r²SCAN ΔSCF gives the S_Si–Se_Si pair in elemental silicon-I (charge 0, atom: S with 3 Si at 2.30 Å, part of the defect) (remark: such values missed their lab check, which had only other elements; one k-point can split like atoms by about 0.3 eV) an initial-state contribution to the S 2p core-level shift relative to substitutional S on the Si site in charge state 0 of -0.74 eV.